First-principles data

formula; symmetry; method; result
YIrPtGe2; P4/nmm; r2SCAN meta-GGA; ρ × λ (worst axis) 39.7 ×10⁻¹⁶ Ω m²
ordered Zr2.5Ti0.5Ru2; P4/mmm, #123; r2SCAN meta-GGA; "average Bader volume of Zr 14.6 Å3; average Bader volume of Ti 17.7 Å3; average Bader volume of Ru 22.2 Å3"
ordered SrIn1.5Al0.5; Cm, #8; r2SCAN meta-GGA; "elastic constant C11 78.3 GPa; elastic constant C12 27.0 GPa; elastic constant C13 18.9 GPa; elastic constant C22 77.8 GPa; elastic constant C23 24.4 GPa; elastic constant C33 78.0 GPa"
cotunnite SrF2; -; r2SCAN meta-GGA; shortest Sr–F bond length 2.43 angstrom
Sr3Rh2Ge7; Cmmm; r2SCAN meta-GGA; "spectral width of the hyperbolic regime 0.00 eV; mean imaginary dielectric constant ε₂ due to interband transitions at wavelengths of 800 to 2500 nm 40"
Fe6GaAl5; Cmmm, #65; r2SCAN meta-GGA; "mean Bader effective charge QB of Fe -0.75 e; mean Bader effective charge QB of Ga -0.73 e; mean Bader effective charge QB of Al 1.05 e"
BaPd8O16; Pc, #7; HSE06 hybrid DFT; calculated band gap 0.1 eV
La6YIn2; C2/m, #12; r2SCAN meta-GGA; "ωp 2.33 eV; root mean square (RMS) electron velocity on the Fermi surface 2.81 ×10⁵ m/s; product of resistivity and mean free path 27.0 ×10⁻¹⁶ Ω m²; ħω_p,min 2.17 eV; maximum plasma frequency 2.57 eV; product of resistivity and electron mean free path along the most favourable axis 22.6 ×10⁻¹⁶ Ω m²"